Simulation summary

We ran RPBE on rescaled r2SCAN geometries on an added fluorine atom in amorphous Ru50Ta50 (single-cell value, strongest binding site, Ta neighbor distances 2.09/2.20/2.30/2.42 Å, w/o ZPE) (remark: not checked against measurements; a learned potential made the glass) and found that its solution energy per atom at the energetically most favourable site, relative to F2(g) is -1.89 eV.

We ran PBEsol on rescaled r2SCAN geometries on an added boron atom in amorphous MoN (in one cell, at the most stable site, with nearby atoms N 1.46, N 1.50, Mo 2.30, Mo 2.41, Mo 2.48, Mo 2.51, Mo 2.56, Mo 2.61 Å away, without zero-point energy) (remark: not checked against measurements; a learned potential made the glass) and found that its solution energy at the most stable site (per atom, from α-rhombohedral B) is -1.36 eV.

When an extra O atom in amorphous Ti35Al15N50 (mean over cells, without zero-point energy) is calculated with r2SCAN meta-GGA (remark: not checked against measurements; a most stable site has a host atom moved to another place, and a lower one may have been missed; a learned potential made the glass), the solution energy per atom at the most stable site relative to triplet O2 gas is -5.28 eV.

We ran r2SCAN meta-GGA on an added chlorine atom in amorphous WN (in one cell, at the most stable site, with nearby atoms W 2.44, W 2.47, W 2.48, N 2.63, N 2.70, N 2.79, W 3.00 Å away, without zero-point energy) (remark: not checked against measurements; a most stable site has a host atom moved to another place, and a lower one may have been missed; a learned potential made the glass) and found that its solution energy per atom at the energetically most favourable site, relative to Cl2(g) is 0.26 eV.

We ran PBEsol on rescaled r2SCAN geometries on an added hydrogen atom in amorphous MoN (1 cell, minimum-energy site, neighbor distances d(Mo) = 1.84, 1.94, 2.24 Å, excl. ZPE) (remark: not checked against measurements; a learned potential made the glass) and found that its solution energy per atom at the energetically most favourable site, relative to H2(g) is -0.39 eV.

We ran RPBE on rescaled r2SCAN geometries on an added nitrogen atom in amorphous WN (in one cell, at the most stable site, with nearby atoms W 2.00, W 2.09, W 2.17, W 2.23, W 2.33 Å away, without zero-point energy) (remark: not checked against measurements; a cell of the glass isn't fully settled; a learned potential made the glass) and found that its solution energy per atom at the energetically most favourable site, relative to N2(g) is -0.10 eV.

When an extra O atom in amorphous Ru37Ta37N26 (in one cell, at the most stable site, with nearby atoms Ta 1.98, Ta 2.03, Ta 2.03, Ru 2.13 Å away, without zero-point energy) is calculated with RPBE on rescaled r2SCAN geometries (remark: not checked against measurements; a learned potential made the glass), the solution energy per atom at the most stable site relative to triplet O2 gas is -2.40 eV.

We ran RPBE on rescaled r2SCAN geometries on an added hydrogen atom in amorphous Mo2C (no ZPVE, mean of per-cell values) (remark: not checked against measurements; a learned potential made the glass) and found that its solution energy per atom at the energetically most favourable site, relative to H2(g) is 0.02 eV.

When an added oxygen atom in amorphous Ta50C25N25 (single-cell value, strongest binding site, Ta neighbor distances 2.06/2.07/2.20/2.29 Å, w/o ZPE) is calculated with RPBE on rescaled r2SCAN geometries (remark: not checked against measurements; a learned potential made the glass), the solution energy per atom at the most stable site relative to triplet O2 gas is -3.16 eV.

When an extra H atom in amorphous Pd80Si20 (in one cell, at the most stable site, with nearby atoms Pd 1.76, Pd 1.94, Pd 1.96, Pd 2.05, Pd 2.15 Å away, without zero-point energy) is calculated with PBEsol on rescaled r2SCAN geometries (remark: the same calculation in r2SCAN missed its lab check on diffusion barriers; a learned potential made the glass), the solution energy per atom at the energetically most favourable site, relative to H2(g) is -0.38 eV.

When an added hydrogen atom in amorphous Ti35Si22N43 (1 cell, minimum-energy site, neighbor distances d(Ti) = 1.84, 1.84, 1.93 Å, excl. ZPE) is calculated with r2SCAN meta-GGA (remark: not checked against measurements; a learned potential made the glass), the solution energy per atom at the energetically most favourable site, relative to H2(g) is -0.25 eV.

When an extra Cl atom in amorphous MoN (in one cell, at the most stable site, with nearby atoms Mo 2.45, Mo 2.46, Mo 2.52, Mo 2.63, N 2.67, N 2.67 Å away, without zero-point energy) is calculated with r2SCAN meta-GGA (remark: not checked against measurements; a most stable site has a host atom moved to another place, and a lower one may have been missed; a learned potential made the glass), the solution energy per atom at the energetically most favourable site, relative to Cl2(g) is -0.39 eV.